Simulation summary

Cr2 Ni9 W1 (space group P4/mmm); r²SCAN; magnetization M: 0.52 Bohr magnetons per atom
Br4 Cr1 Hg2 Rb2 (space group I4/mmm); r2SCAN+rVV10; magnetization M: 0.00 Bohr magnetons per atom
Ta6MnFe5 (space group Immm); r²SCAN; magnetization M: 0.41 Bohr magnetons per atom
Fe9 Hf1 Sc2 (space group R-3m); r²SCAN; magnetization M: 1.53 Bohr magnetons per atom
As10 Cs13 In6 Nb2 (space group P-1); r2SCAN+rVV10; magnetization M: 0.03 Bohr magnetons per atom
Nb6SI9 (space group P-1); r2SCAN+rVV10; magnetization M: 0.00 Bohr magnetons per atom
Ni3 S4 Si1 (space group C2); r²SCAN; magnetization M: 0.00 Bohr magnetons per atom
Ce2 Na3 Sc1 Se6 (space group C2/m); r2SCAN+rVV10; magnetization M: 0.00 Bohr magnetons per atom